Task: estimate the DFT (PBEsol) result for Sr substituting for Y in YCuZnP2 [P3m1] (1 in 6).
Answer: substitution energy 1.17 eV

Task: estimate the SevenNet-0 (machine-learned potential) result for a substitutional Zn impurity at the Si site (next to 4 Co) in trigonal Co2NiSi6 [P-3m1] (1-in-24 replacement).
Answer: substitution energy 0.41 eV

Task: estimate the DFT (PBE) result for a substitutional Cl impurity at the B site in tetragonal Co2B [I4/mcm] (1-in-8 replacement).
Answer: substitution energy 4.58 eV

Task: estimate the revPBE result for a substitutional In impurity at the Zn site (site 1 of 2) in trigonal Mg2ZnO3 [P3m1] (1-in-6 replacement) (remark: doubtful: it includes the strain energy of another functional's geometry).
Answer: substitution energy 1.32 eV

Q: What does DFT (PBEsol) give for a substitutional Zn impurity at the Hg site (site 2 of 2) in trigonal Cd2HgS3 [P3m1] (1-in-6 replacement)?
A: The substitution energy is -1.19 eV.

Q: What does PBE+D3 give for a substitutional C impurity at the N site (site 4 of 4) in alpha-Si3N4 (1-in-16 replacement) (remark: doubtful: it includes the strain energy of another functional's geometry)?
A: The substitution energy is 3.70 eV.

Task: estimate the PET-OMat-S (machine-learned potential) result for a substitutional Bi impurity at the Te site (site 3 of 3) in triclinic ordered Sb2S1.5Te1.5 [P1] (1-in-9 replacement) (remark: doubtful: it includes the strain energy of another functional's geometry).
Answer: substitution energy 0.52 eV

Task: estimate the SCAN result for a substitutional Sb impurity at the Mg site (next to 1 S and 3 Se) in trigonal Mg3SSeTe [P3m1] (1-in-12 replacement) (remark: doubtful: it includes the strain energy of another functional's geometry).
Answer: substitution energy 4.27 eV

Task: estimate the DFT (r2SCAN) result for P substituting for S (site 3 of 3) in Sn2S3Se [Imm2] (1 in 12).
Answer: substitution energy 2.18 eV

Q: What does DFT (PBE) give for a substitutional Sc impurity at the Ga site in rhombohedral InGaAl2O6 [R3] (1-in-4 replacement)?
A: The substitution energy is -4.00 eV.

Q: What does DFT (PBEsol) give for a substitutional vanadium impurity at the Ta site in monoclinic TaNbO5 [P2/m] (1-in-4 replacement)?
A: The substitution energy is 2.53 eV.

Task: estimate the vdW-DF result for P substituting for S (site 3 of 4) in VW2NbS8 [Pmm2] (1 in 16) (remark: doubtful: it includes the strain energy of another functional's geometry).
Answer: substitution energy 1.90 eV

Task: estimate the DFT (PBEsol) result for a substitutional Sn impurity at the Sb site in CuPt-ordered InAs0.5Sb0.5 (1-in-7 replacement).
Answer: substitution energy 0.71 eV

Task: estimate the DFT (PBE) result for a substitutional W impurity at the In site in rhombohedral AlInO3 [R3c] (1-in-8 replacement) (remark: doubtful: it includes the strain energy of another functional's geometry).
Answer: substitution energy 2.11 eV

Task: estimate the DFT (r2SCAN) result for a substitutional Pb impurity at the In site (site 3 of 3) in rhombohedral ScIn3O6 [R3] (1-in-12 replacement) (remark: doubtful: it includes the strain energy of another functional's geometry).
Answer: substitution energy 2.63 eV

Task: estimate the MACE-MPA-0+D3(BJ) (machine-learned potential) result for a substitutional Sb impurity at the Sn site (site 3 of 3) in monoclinic HfSn3S8 [Cm] (1-in-6 replacement).
Answer: substitution energy 0.93 eV